Crystal; Symmetry; Method; Result
Ba₄EuPd₃O₁₂; C2/m; r²SCAN; V/N 15 Å^3/atom
CaCoIrGe₂; I4̄m2; r²SCAN; net magnetic moment μ 0.0 μB per atom
Sr2ZnGa; P4/mmm; r²SCAN; "average Bader charge of Sr 1.26 e; average Bader charge of Zn -1.14 e; average Bader charge of Ga -1.37 e"
MgPuO4; P21/c; r²SCAN; V/N 13 Å^3/atom
Tl₃Er₂YSe₆; C2/m; r2SCAN+rVV10; ΔE_f -1.6 eV atom⁻¹
Cs3AsS4; I-43m; r2SCAN+rVV10; energy separation ΔE to the next valence band 0.00 eV
BaAu2F12; P1; r2SCAN+rVV10; "⟨V_Bader⟩(Ba) 23.0 Å³; ⟨V_Bader⟩(Au) 11.3 Å³; ⟨V_Bader⟩(F) 14.1 Å³"
Hf₆Ni₇Ga₁₆; Fm3̄m; r²SCAN; "Hf 5d electron count per atom (filled states) 3.2; occupied Hf 5d band center relative to the Fermi level -2.37 eV; Ni 3d electron count per atom (filled states) 8.9; occupied Ni 3d band center relative to the Fermi level -2.37 eV; Ga 4s electron count per atom (filled states) 1.0; occupied Ga 4s band center relative to the Fermi level -7.40 eV"
RbAc₂AgS₄; Cmcm; r2SCAN+rVV10; ΔE_f -1.9 eV atom⁻¹
CaBi₂ZrO₆; R3; r²SCAN; "electron effective mass in the ab plane 1.0 m_0; effective electron mass in the c direction 0.75 m_0"
ErAl₃C₃; P6₃/mmc; r²SCAN; ΔE_f -0.5 eV atom⁻¹
Sc₂Ti₂Sn₂O; I4/mmm; r²SCAN; "principal EFG component V_zz at the Sc site -0.85 ×10²¹ V/m²; (V_xx − V_yy)/V_zz at the Sc site 0.14; magnitude of the Sc quadrupole coupling constant 4.50 MHz; position of the highest-frequency peak in the scandium NQR spectrum 0.963 MHz; principal EFG component V_zz at the Ti site -1.92 ×10²¹ V/m²; (V_xx − V_yy)/V_zz at the Ti site 0.67"